Computed values

We ran r2SCAN on a Ga atom (bonded to 5 O; 3.98 Å from the defect) at an O vacancy holding one H (charge +1; as H on metal; the missing O was bonded to 1 Ga and 2 Zn; nearest metals Ga at 1.6 Å, Zn at 2.0 Å, Zn at 2.1 Å, Zn at 3.4 Å and Ga at 3.6 Å) in low-density a-InGaZnO4 model with ρ = 5.24 g·cm⁻³ (remark: not checked against measurements; a learned potential made the glass; without the cell's charged background, about 0.2 eV higher per unit of positive charge; with the core hole its sign may differ) and found that its Ga 1s binding energy shift in the initial-state approximation, relative to the Ga mean in the pristine film is 0.00 eV and its initial-state chemical shift of the Ga 1s XPS binding energy from the same atom's defect-free value is -0.02 eV.